Simulation summary

formula & space group & functional & G [GPa] & Young's modulus E [GPa] \\
\hline
K4FeSb3S8 & P-1 & r2SCAN+rVV10 & 8 & 21 \\
AlPoI & Pmn21 & r2SCAN+rVV10 & 9 & 22 \\
HgFe2O4 & Fd-3m & r2SCAN+rVV10 & 39 & 108 \\
HfTa$_2$B$_2$C$_2$ & P$\bar{6}$m2 & r2SCAN meta-GGA & 230 & 550 \\
Y$_3$Ge$_4$ & Cmcm & r2SCAN meta-GGA & 54 & 133 \\
Zr2Nb3AlGeSi2 & P41 & r2SCAN meta-GGA & 109 & 269 \\
NiTi17N18 & P4/mmm & r2SCAN meta-GGA & 198 & 485 \\
CsKNaBP2 & P4/nmm & r2SCAN meta-GGA & 5 & 13 \\